Computed values

[DFT-LDA] Cd-substituted m-phase HfO₂ (P21/c) with a Cd cation fraction of 3.12% and a compensating O-vacancy fraction of 1.56%, cell and ions relaxed to zero stress, single Hf₃₁CdO₆₃ SQS cell (remark: not checked against measurements): computed band gap (counting any defect levels) = 3.5 eV
[r²SCAN] wurtzite GaN with 8.33% Mg and 8.33% Ti on the cation sublattice, film orientation (0001), -2% biaxial strain, Ga₄₀Mg₄Ti₄N₄₈ simulation cell, one quasi-random structure (remark: the same calculation in HSE06 missed its lab check): computed band gap (counting any defect levels) = 2.0 eV
[r2SCAN+rVV10] polar orthorhombic (Pca21) Hf0.5Zr0.5O2 with Ce on 6.25% of the cation sites, (111) film at +2% biaxial strain, one quasi-random Hf15Zr15Ce2O64 cell (remark: not checked against measurements): computed band gap (counting any defect levels) = 2.3 eV
[HSE06 on r2SCAN+rVV10 geometries] Sc-doped anatase TiO₂ (3 Sc substituting for Ti and 1 interstitial Sc per 16 formula units), lowest-energy configuration found, zero stress, space group P1 (remark: not checked against measurements): computed band gap = 3.7 eV
[HSE06 on r2SCAN+rVV10 geometries] w-Al₀.₇₅Sc₀.₂₅N:Y with Y at 16.7% of cation sites, cell relaxed to zero stress, single Al₂₈Sc₁₂Y₈N₄₈ SQS, all units switched together via the layered hexagonal phase: computed band gap (at the transition state) = 2.5 eV
[DD-PBE0 on r2SCAN+rVV10 geometries] a (001) superlattice of rock-salt MgO and BeO, 4 and 2 cation planes in turn, stress-free, space group Pmn21 (remark: not checked against measurements; the rock-salt cell is probably only metastable): computed band gap = 7.7 eV
[r²SCAN] wurtzite AlN with Be on 12.5% of the cation sites and compensating vacancies on 4.17% of the N sites, stress-free, one quasi-random Al42Be6N46 cell (remark: the same calculation in HSE06 missed its lab check): computed band gap (counting any defect levels) = 2.5 eV
[HSE06 on r2SCAN+rVV10 geometries] tetragonal (P42/nmc) ZrO2 with Gd on 12.5% of the cation sites, Ti on 6.25% of the cation sites and compensating vacancies on 3.12% of the O sites, stress-free, one quasi-random Zr26Gd4Ti2O62 cell (remark: not checked against measurements; 4f levels left out): computed band gap (counting any defect levels) = 5.0 eV
[HSE06 on r2SCAN+rVV10 geometries] zinc blende AlN with Er on 33.3% of the cation sites, stress-free, one quasi-random Al32Er16N48 cell (remark: this method missed its lab check; 4f levels left out): computed band gap (counting any defect levels) = 3.8 eV
[HSE06 on r2SCAN+rVV10 geometries] monoclinic (P21/c) HfO2 with Gd on 3.12% of the cation sites and Nb on 3.12% of the cation sites, stress-free, one quasi-random Hf30GdNbO64 cell (remark: not checked against measurements; 4f levels left out): computed band gap (counting any defect levels) = 4.5 eV
[HSE06 on r2SCAN+rVV10 geometries] vacancy-compensated Gd-doped ZrO₂ in the antipolar Pbca structure, 6.25% Gd on cation sites, 1.56% V_O on O sites, epitaxial constraint: polar phase (111), biaxial strain +3%, orientation of lowest energy for this phase, 1 SQS, Zr₃₀Gd₂O₆₃ (remark: not checked against measurements; 4f levels left out): computed band gap (counting any defect levels) = 5.2 eV
[r²SCAN] w-AlN:Lu with Lu at 16.7% of cation sites, cell and ions relaxed to zero stress, single Al₄₀Lu₈N₄₈ SQS cell (remark: the same calculation in HSE06 missed its lab check): computed band gap (counting any defect levels) = 4.2 eV
[HSE06 on r2SCAN+rVV10 geometries] zinc blende Al0.67Sc0.33N with Gd on 4.17% of the cation sites, stress-free, one quasi-random Al30Sc16Gd2N48 cell (remark: this method missed its lab check; 4f levels left out): computed band gap (counting any defect levels) = 3.8 eV
[HSE] P21/c HfO₂ co-doped with 3.12% Ta on the cation sublattice and 1.56% N on the anion sublattice, cell and ions relaxed to zero stress, single Hf₃₁TaO₆₃N SQS cell (remark: not checked against measurements): computed band gap (counting any defect levels) = 5.2 eV
[r2SCAN+rVV10] B-doped layered hexagonal Al₀.₇₅Sc₀.₂₅N (8.33% of cation sites, layers held flat), cell and ions relaxed to zero stress, single Al₃₂Sc₁₂B₄N₄₈ SQS cell (remark: the same calculation in HSE06 missed its lab check): computed band gap (counting any defect levels) = 1.9 eV
[GGA-PBEsol] layered hexagonal Al₀.₈₃Sc₀.₁₇N kept flat, O substituting on 6.25% of the anion sites, with vacancies on 2.08% of the cation sites compensating, cell and ions relaxed to zero stress, single Al₃₉Sc₈N₄₅O₃ SQS cell (remark: the same calculation in HSE06 missed its lab check): computed band gap (counting any defect levels) = 2.4 eV
[HSE06 on r2SCAN+rVV10 geometries] polar orthorhombic (Pca21) HfO₂ with Sc on 3.12% of the cation sites and F on 1.56% of the anion sites, fully relaxed at zero stress, one Hf₃₁ScO₆₃F special quasirandom structure, uniform switching path that exchanges the polar and spacer layers (remark: another path to the same state is lower): computed band gap (at the transition state) = 6.8 eV
[HSE] w-AlN:B with B at 16.7% of cation sites, cell and ions relaxed to zero stress, single Al₄₀B₈N₄₈ SQS cell (remark: this method missed its lab check): computed band gap (counting any defect levels) = 5.8 eV
[HSE06 on r2SCAN+rVV10 geometries] P21/c Hf₀.₅Zr₀.₅O₂, epitaxial constraint: polar phase (111), biaxial strain +2%, orientation of lowest energy for this phase, 1 SQS, Hf₁₆Zr₁₆O₆₄ (remark: not checked against measurements): computed band gap = 5.7 eV
[DD-PBE0 on r2SCAN+rVV10 geometries] rutile TiO₂ with 2 Ga_Ti and 2 Li_i per 8-f.u. cell, lowest-energy configuration found, zero stress, space group C2 (remark: not checked against measurements; functionals give different forms of the rutile cell): computed band gap = 4.3 eV
[DFT-LDA] polar orthorhombic (Pca21) ZrO2 with Y on 6.25% of the cation sites, Ce on 3.12% of the cation sites and compensating vacancies on 1.56% of the O sites, stress-free, one quasi-random Zr29Y2CeO63 cell (remark: not checked against measurements): computed band gap (counting any defect levels) = 1.9 eV
[DD-PBE0 on r2SCAN+rVV10 geometries] TiO₂:F (rutile, 4 F_O + 1 V_Ti in 16 f.u.), lowest-energy configuration found, zero stress, space group P1 (remark: not checked against measurements): computed band gap = 3.3 eV
[HSE] Cd-substituted m-phase Hf₀.₅Zr₀.₅O₂ (P21/c) with a Cd cation fraction of 6.25% and a compensating O-vacancy fraction of 3.12%, cell and ions relaxed to zero stress, single Hf₁₅Zr₁₅Cd₂O₆₂ SQS cell (remark: not checked against measurements): computed band gap (counting any defect levels) = 5.2 eV
[HSE06 on r2SCAN+rVV10 geometries] La-doped layered hexagonal Al₀.₆₇Sc₀.₃₃N (16.7% of cation sites, layers held flat), cell and ions relaxed to zero stress, single Al₂₄Sc₁₆La₈N₄₈ SQS cell (remark: this method missed its lab check): computed band gap (counting any defect levels) = 2.1 eV
[HSE06 on r2SCAN+rVV10 geometries] wurtzite GaN with 16.7% Zn and 16.7% Hf on the cation sublattice, film orientation (0001), 0% biaxial strain, Ga₃₂Zn₈Hf₈N₄₈ simulation cell, one quasi-random structure (remark: this method missed its lab check): computed band gap (counting any defect levels) = 2.5 eV
[HSE06 on r2SCAN+rVV10 geometries] polar orthorhombic (Pca21) HfO2 with Mo on 6.25% of the cation sites and compensating vacancies on 3.12% of the cation sites, stress-free, one quasi-random Hf29Mo2O64 cell, uniform polarization reversal with the polar and spacer layers swapping roles (remark: another path to the same state is lower): computed band gap (at the transition state) = 3.3 eV
[DD-PBE0 on r2SCAN+rVV10 geometries] perovskite-phase SrTiO₃ with 1 scandium substituted for titanium and 1 hydrogen interstitial for every 8 formula units, lowest-energy configuration found, zero stress, space group P1 (remark: not checked against measurements): computed band gap = 3.5 eV
[HSE06 on r2SCAN+rVV10 geometries] wurtzite AlN alloyed with B at 25% of cation sites, where B-containing and B-free basal cation planes alternate, Al₃₆B₁₂N₄₈ cell at zero stress, most favorable ferroelectric switching path found without constraints in 48 formula units: computed band gap (at the transition state) = 4.3 eV
[DD-PBE0 on r2SCAN+rVV10 geometries] rutile TiO₂ with 1 Al_Ti and 1 H_i per 8-f.u. cell, most stable configuration found, (110)-oriented film pseudomorphic on IrO₂, P1 symmetry (remark: not checked against measurements): computed band gap = 3.6 eV
[HSE06 on r2SCAN+rVV10 geometries] w-Ga₀.₇₅Sc₀.₂₅N:Al with Al at 8.33% of cation sites, stress-free, one Ga₃₂Sc₁₂Al₄N₄₈ SQS, most favourable unconstrained ferroelectric reversal path identified in a cell of 48 f.u.: computed band gap (at the transition state) = 3.4 eV
[HSE06 on r2SCAN+rVV10 geometries] w-ZnO:Mg with Mg at 75% of cation sites, cell relaxed to zero stress, single Mg₃₆Zn₁₂O₄₈ SQS, all units switched together via the layered hexagonal phase: computed band gap (at the transition state) = 4.3 eV
[HSE06 on r2SCAN+rVV10 geometries] wurtzite AlN with Sc on 50% of the cation sites, (0001) film at 0% biaxial strain, one quasi-random Al24Sc24N48 cell (remark: this method missed its lab check): computed band gap (counting any defect levels) = 3.6 eV